When PbGe2 in P3m1 is calculated with PET-OMAD-S (machine-learned potential), the E_f is 0.20 eV/atom.